Calculated properties

A vacancy of Al in zinc-blende AlAs (F-43m) (in its lowest form at each charge) was studied in HSE06 (remark: the spin is unsure; it may have changed its form; not checked against measurements), where its change in formation energy at -2% biaxial strain in the (001) plane in the most favourable orientation (charge -1, Fermi level at the valence band top) equals -297 meV.